Computed values

DFT (PBEsol) gives AlIn2BAs4 (Amm2) a VRH shear modulus G of 34.78 GPa, a Young's modulus (Voigt–Reuss–Hill average) of 89.41 GPa, a νH of 0.285, an empirical-model Hv of 5.252 GPa, an aggregate compressional wave velocity VP of 4.726 km/s and a polycrystalline transverse sound velocity of 2.591 km/s.